Simulation summary

compound & space group & system & theory & result \\
\hline
RuSn8 & P-62m & - & PBEsol+DMFT & largest long-lived d-shell local moment in the paramagnetic state 0.081 μB; highest instantaneous on-site magnetic moment of the d electrons 1.443 μB; effective mass enhancement 1.033 \\
CaFeF5 & Immm & - & PBEsol+DMFT & largest long-lived d-shell local moment in the paramagnetic state 4.799 μB; highest instantaneous on-site magnetic moment of the d electrons 4.818 μB \\
MnTe & P42/mnm & on the lattice of ZnTe & PBEsol+DMFT & largest long-lived d-shell local moment in the paramagnetic state 4.034 μB; highest instantaneous on-site magnetic moment of the d electrons 4.116 μB \\
ordered Hf$_{1.5}$Ti$_{0.5}$CS & P-6m2 & - & PBEsol+DMFT & largest long-lived d-shell local moment in the paramagnetic state 0.080 μB; highest instantaneous on-site magnetic moment of the d electrons 1.548 μB; effective mass enhancement 1.065 \\
Mn$_{6}$FeInO$_{2}$ & Fm-3m & - & PBEsol+DMFT & largest long-lived d-shell local moment in the paramagnetic state 3.682 μB; highest instantaneous on-site magnetic moment of the d electrons 3.815 μB \\
ordered Zr$_{0.75}$Ti$_{0.25}$Bi & P3m1 & - & PBEsol+DMFT & largest long-lived d-shell local moment in the paramagnetic state 0.410 μB; highest instantaneous on-site magnetic moment of the d electrons 1.745 μB; effective mass enhancement 1.175 \\
PdAu$_{2}$F$_{5}$ & C2/m & -1% uniaxial strain along [100] & PBEsol+DMFT & largest long-lived d-shell local moment in the paramagnetic state 1.730 μB; highest instantaneous on-site magnetic moment of the d electrons 1.804 μB \\
IrPd$_{2}$ & I4/mmm & - & PBEsol+DMFT & largest long-lived d-shell local moment in the paramagnetic state 0.063 μB; highest instantaneous on-site magnetic moment of the d electrons 0.768 μB; effective mass enhancement 1.057 \\